{"formula": "AuAsO3", "sg": "C2/m", "case": "(100) surface, 9.7 Å film", "xc": "r²SCAN", "surface energy [J/m2]": 0.63}
{"formula": "Mg5Rh6Bi", "case": "(010) film, about 13 Å thick ({110} on the underlying cubic axes)", "xc": "HSEsol", "work function [eV]": 4.31}
{"formula": "ZrSSe", "sg": "Pmn21", "xc": "LDA", "mean electron mass [m_e]": 0.61}
{"formula": "V2Sn2S5Se3", "sg": "Cm", "xc": "r2SCAN+D3(BJ)", "volume [Å³/atom]": 21.9}